{"compound": "bare NiAl(110) surface", "system": "C atom (bonded to H and 2 C, and to Ni of the surface) of adsorbed MgCp2 (with a ligand detached from its metal), coverage 1.08 per nm²", "method": "r2SCAN on r2SCAN+rVV10 geometries", "remark": "partly dissociated, with a bond stretched by over 18%", "ground-state QTAIM charge of C [e]": -0.13, "Bader charge of C with the core hole (hole charge included) [e]": -1.23, "gain in QTAIM electron population of the adsorbate due to the core hole (exaggerates the charge transfer)": 0.64}
{"compound": "bare Cu2O(111) surface", "system": "C atom (in C5H8N2; bonded to 2 N, and to O of the surface) of reacted 1,3-dimethylimidazol-2-ylidene (turned into C5H8N2O (with O from the slab, with no bond to the surface)), coverage 0.81 per nm²", "method": "r2SCAN on r2SCAN+rVV10 geometries", "remark": "another termination may be more stable; the surface is metastable, as it has a lower form; includes a rearrangement of the slab; other products may be lower; less sure, as electrons probably drifted into a level that the hole pulls down", "Bader charge of C with the core hole (hole charge included) [e]": 0.46, "gain in QTAIM electron population of the adsorbate due to the core hole (exaggerates the charge transfer)": 0.90}